r²SCAN+rVV10 gives a (100) slab of NbW2 [#65] (6.4 Å film) a mean density of states in a window of roughly ±0.2 eV centred on EF of 1.057 states/eV per atom.
LDA predicts that Cl incorporated on the O sublattice (site 4 of 5) in NaNb3O8 [#59] (1 in 32) (remark: doubtful: it includes the strain energy of another functional's geometry) has a substitution energy of 4.1 eV.